DFT results

Q: What does DFT (PBEsol) give for MnFe3Al2 (Cmmm)?
A: The largest Mn–ligand distance in the first coordination shell is 2.444 Å.